Simulation summary

Zr2Co2Pb [#127], no spin by r2SCAN -> formation enthalpy -0.17 eV/atom
La6Sn3N2 [I4/mmm] by HSE06 -> formation enthalpy -1.09 eV/atom
Hf5BN4 [I4/m] by r2SCAN -> formation enthalpy -1.72 eV/atom
hexagonal YGaO3 [#185] by r2SCAN -> formation enthalpy -2.99 eV/atom
PrZrN2 [R-3m] by r2SCAN -> formation enthalpy -1.74 eV/atom
Na2SiO3 [#36] by r2SCAN -> formation enthalpy -2.56 eV/atom; vs measured: formation enthalpy -1554.9 kJ/mol (298 K)
Zn3BeS4 [#121] by r2SCANh -> formation enthalpy -1.07 eV/atom
Ba3Sc2WO9 [#164] by r2SCANh -> formation enthalpy -3.33 eV/atom